[rev-vdW-DF2] Nb substituting for one Ir atom 4.6 Å beneath the stepped Ir(211) surface (remark: this method missed its lab check on pure metals): substitution energy (Nb taken from solid Nb, Ir returned to solid Ir) = -1.85 eV
[ωB97M-V/SMD//B3LYP-D4] neutral In–As bond hydrolysis in In(OH)2(H2O)–AsH2 (InAs cluster model) in water, hydrolysis in pure water, 6 additional explicit water molecules (remark: this method missed its lab check; includes the metal's uptake of water; the metal may hold too few waters): Gibbs energy of the reactant complex relative to the separated reactants (25 °C) = -17.2 kJ/mol, Gibbs energy of the first transition state relative to the separated reactants (2 H transfers, 25 °C) = 87.8 kJ/mol, Gibbs energy of the intermediate relative to the separated reactants (with the bond whole and no new group other than water on the metal, 25 °C) = 24.3 kJ/mol, Gibbs energy of the second transition state relative to the separated reactants (In-As breaks, 25 °C) = 30.0 kJ/mol, Gibbs energy of the product complex relative to the separated reactants (25 °C) = 24.9 kJ/mol
[HISS] HfSiO4 (I41/amd), Ni on Hf's site, net spin 3 μB at charge +1 and 2 μB at charge 0 (remark: such barriers missed their lab check, and real ones can be far lower): classical capture barrier from the configuration-coordinate curves (hole capture at charge 0) = 0.01 eV, Marcus capture barrier (hole capture at charge 0) = 0.01 eV
[HSE06 hybrid DFT] beta-Ga2O3 (C2/m, no. 12), oxygen-site selenium, charge +3, spin 1/2, on the O site with 3 Ga at a mean 1.91 Å, about C1 symmetry, nucleus: Ga with 5 O at 1.89 to 2.03 Å and 1 Se at 2.63 Å, 2.63 Å from the atom with the most spin (remark: this charge is never the stable one; the isotropic part lacks core polarization): isotropic ⁶⁹Ga hyperfine coupling a = -30.3 MHz, axial ⁶⁹Ga hyperfine coupling b (A∥ = a + 2b) = 6.78 MHz
[DFT (PBEsol)] GaN:Lu (33.3 cat%), layered hexagonal structure with the layers fixed flat, Ga32Lu16N48 SQS supercell, one configuration, coherent with wurtzite (0001) at 0% biaxial strain (remark: not checked against measurements): energy relative to the wurtzite film = 323.7 meV per formula unit
[r2SCAN meta-GGA] amorphous In-Zn oxide (In:Zn = 2:1), In atom (bonded to 6 O; 3.34 Å from the defect) at an O vacancy (charge +2; the missing O was bonded to 1 In and 3 Zn; nearest metals Zn at 1.9 Å, Zn at 2.3 Å, Zn at 2.4 Å, In at 2.5 Å and In at 3.3 Å) (remark: such values missed their lab check, which had only other elements; a learned potential made the glass): quadrupole coupling C_Q of ¹¹⁵In = 132 MHz, field-gradient asymmetry η = 0.56
[r2SCAN meta-GGA] Pt at the Cu Σ3 (112)[1-10] symmetric tilt GB (fcc), one segregated atom for every 0.63 nm² of boundary (remark: this method missed its lab check): segregation energy from a substitutional site in bulk Cu (negative if bound) (most stable site) = -0.14 eV
[DFT (PBEsol)] Ag solute at the Σ9(114)[1-10] STGB in fcc Rh, one segregated atom for every 1.23 nm² of boundary (remark: only its sign in r2SCAN was checked against measurements; the fracture surfaces are metastable): Rice-Wang change in the work of separation per solute atom (negative if embrittling) (solute left where the cleavage finds it) = 0.04 eV